Computed values

Formula, System, Functional, Remark, Result
interstitial O at the Σ3 (111)[1-10] symmetric tilt grain boundary in bcc Mo, "one O atom per 0.17 nm² of boundary, pulled along its normal at 0 K with the lateral lattice held, 30-site bicrystal 4.5 Å across at its narrowest with boundaries 14 Å apart, strain counted from the clean bicrystal's length", r²SCAN, not fully relaxed, maximum void radius (center to nearest nucleus) at 18% strain 2.6 Å; maximum sideways shift between adjacent atoms at a strain of 18% 1.7 Å
Σ5 (310)[001] symmetric tilt grain boundary in fcc Cu, "T = 0 K, tension along the boundary normal with fixed in-plane cell, 40-site bicrystal 3.6 Å wide at its narrowest, 12 Å boundary separation, cutoff 520 eV, ε referenced to the clean bicrystal's length", r²SCAN, not fully relaxed, maximum void radius (center to nearest nucleus) at 24% strain 3.0 Å; maximum sideways shift between adjacent atoms at a strain of 24% 2.2 Å